Simulation summary

Calculations on a substitutional Si impurity in a sheet of carbon (with 3.12% silicon) with GGA-PBE yield a computed E_LUMO − E_HOMO of 0.152 eV. With rev-vdW-DF2, we obtain for a 2D form of CoNiBr4 (P2/m) (2L) a WF of 6.03 eV. With GGA-PBEsol, we obtain for a CdHg2Te3(010) slab (Imm2) (20.7 Å slab) an EA of 4.68 eV. Experiment gives the (110) surface of Cu (Fm-3m) a work function of 4.7 eV (fcc, (110) face). With GGA-PBE, we obtain for a fcc copper(110) slab (5.0 Å slab) a WF of 4.24 eV. With revPBE, we obtain for a substitutional Si impurity at the Ga site in ordered Al1.5Ga0.5O3 (R3) (1-in-4 replacement) (remark: doubtful: it includes the strain energy of another functional's geometry) a ΔE_sub of 1.61 eV. Calculations on TiTa2Nb2N5 (C2/m) with GGA-PBEsol yield an incompressibility of 331 GPa. With GGA-PBEsol, we obtain for the (110) surface of L10 PtNi (P4/mmm) (3.8 Å film) an E_surf of 2.47 J/m^2. When Ta2O5 (phase not stated) is measured, the band gap is 3.9 eV. With HSE06@PBE, we obtain for ditantalum pentoxide (Cmmm) a computed energy band gap of 3.98 eV. Calculations on TiGeSi (C2/c) with GGA-PBEsol yield a volume per atom of 14.6 Å³/atom. With revPBE+D3(BJ), we obtain for a substitutional Bi impurity at the Sn site (next to 6 S) in ordered SnS1.75Te0.25 (R3m) (1-in-8 replacement) (remark: doubtful: the moment doesn't fit the electron count, so bands are partly filled on this k-mesh) a cell spin magnetic moment of 0.532 μB and a maximum spin magnetic moment on a single atom of 0.159 μB. With GGA-PBEsol, we obtain for ordered ZnS0.5Se0.5 (P3m1) a lattice parameter a of 3.877 Å, a cell length c of 6.372 Å, a density of 4.842 g/cc, an average nearest-neighbor distance of 2.349 Å and a smallest interatomic separation of 2.319 Å. Calculations on In4AsN3 (Pm-3m) with GGA-PBEsol yield a density of 7.817 g/cc, an average nearest-neighbor distance of 2.483 Å, a lattice parameter a of 4.965 Å, a mean separation ⟨d⟩ between nitrogen and its 6 closest neighbors of 2.483 Å and a mean separation ⟨d⟩ between arsenic and its 6 closest neighbors of 2.483 Å. Calculations on ordered Cd0.8Hg0.2Te0.4Se0.6 (Cm) with r²SCAN yield a mean separation ⟨d⟩ between tellurium and its 4 closest neighbors of 2.820 Å and a mean separation ⟨d⟩ between selenium and its 4 closest neighbors of 2.680 Å. Calculations on a lutetium orthotantalate(001) slab (P2/c) (7.9 Å slab) with PET-OMat-S (machine-learned potential) yield an E_surf of 1.36 J/m^2. With vdW-DF-cx, we obtain for a 2D form of rhombohedral tungsten(IV) sulfide (2L) an energy of cleavage of 0.39 J/m^2. Calculations on a substitutional P impurity at the S site (next to 1 Cd and 3 Zn) in ordered Cd0.6Zn0.4S0.6Se0.4 (Cm) (1-in-9 replacement) with GGA-PBEsol yield a lattice parameter a of 13.39 Å, a cell length b of 4.045 Å, a cell length c of 9.957 Å, a mean distance between the dopant and its 4 nearest neighbours of 2.358 Å and a relative change in mean atomic volume of 0.019 %. Calculations on a W2MoCrN4(010) slab (Cm) (7.1 Å slab) with GGA-PBE (remark: doubtful: it includes the strain energy of another functional's geometry) yield an E_surf of 2.17 J/m^2. Calculations on neutral interstitial Hf in Hf5Al2C3 (R-3m) (30-atom supercell, referenced to the pure elements) with GGA-PBE (remark: doubtful) yield an energy of formation of 1.39 eV. Calculations on an In2GaAs3(11-20) slab (P3m1) (4.2 Å slab) with HSEsol yield a computed energy band gap of 2.16 eV. With PET-OMAD-S (machine-learned potential), we obtain for an ordered Ta0.5Nb0.5N(11-20) slab (P-6m2) (7.4 Å slab) an E_surf of 2.95 J/m^2. Calculations on In2AlN2P (P3m1) with GGA-PBEsol yield a mean density of states in a window of roughly ±0.4 eV centred on EF of 0.070 states/eV per atom. With r²SCAN, we obtain for low-temperature LaIr2Si2 a mean density of states in a window of roughly ±0.2 eV centred on EF of 0.331 states/eV per atom. With r2SCAN+D3(BJ), we obtain for a 2D form of NaTiWO4 (P3m1) (2L) an energy of cleavage of 0.66 J/m^2. With rVV10, we obtain for a substitutional Cd impurity at the Sb site (next to 6 Se) in GeSb2Se2Te2 (R3m) (1-in-8 replacement) a lattice parameter a of 4.197 Å, a cell length c of 40.72 Å, a mean distance between the dopant and its 6 nearest neighbours of 2.913 Å and a relative change in mean atomic volume of -1.254 %. Calculations on niobium monophosphide (I4_1md) with DFT-LDA (remark: doubtful: it includes the strain energy of another functional's geometry) yield a ΔHf of -1.13 eV per atom. With GGA-PBE, we obtain for the (11-20) surface of Cd2SSe (P3m1) (4.3 Å film) an ionization energy of 6.01 eV. Calculations on a CoAg(11-20) slab (P-6m2) (9.3 Å slab) with GGA-PBE (remark: doubtful) yield a spin polarisation in the vicinity of the Fermi level of -71.80 %. With PET-OMAD-S (machine-learned potential), we obtain for an ordered In0.5Al0.5As0.5Sb0.5(11-20) slab (R3m) (7.8 Å slab) an E_surf of 0.38 J/m^2. With PET-OMat-S+D3(BJ) (machine-learned potential), we obtain for a substitutional Sb impurity at the Te site in wurtzite magnesium telluride (P6_3mc) (1-in-18 replacement) a ΔE_sub of 1.84 eV. Calculations on a 2D form of MoSeTe (Pmn2_1) (2L) with PBE+D3(BJ) yield an energy of cleavage of 0.62 J/m^2. Calculations on an ordered TiSi0.5Sn0.5(100) slab (Pmn2_1) (7.6 Å slab) with GGA-PBE yield an E_surf of 1.37 J/m^2. Calculations on the (110) surface of Pb2SSe (P4/mmm) (6.0 Å film) with GGA-PBE (remark: doubtful: it includes the strain energy of another functional's geometry) yield an E_surf of 0.19 J/m^2.